DFT results

As measured, Na2La2Ti3O10 (I4/mmm) has a band gap of 3.5 eV (powder). We ran HSE06 on Na2La2Ti3O10 [I4/mmm] and found that its calculated minimum direct energy gap is 3.82 eV.